| Formula | Case | Functional | Remark | Energy above the wurtzite phase [meV per formula unit] |
|---|---|---|---|---|
| In-substituted Ga0.75Sc0.25N in the zinc blende structure, with an In cation site fraction of 2.08% | relaxed lattice parameters and positions (zero stress), one Ga35Sc12InN48 SQS, no configurational averaging | DFT-r2SCAN | not checked against measurements | 52.9 |